Computed values

Q: What does LAK on r2SCAN geometries give for an O atom (bonded to 1 In, 1 Ga and 2 Zn at 1.88 to 2.26 Å) in a-InGaZnO₄ (low density, 5.53 g/cc) (sample 4, generated by quenching, no defect introduced) (remark: such values missed their lab check; a learned potential made the glass)?
A: The ¹⁷O quadrupole coupling constant (C_Q) is 3.02 MHz.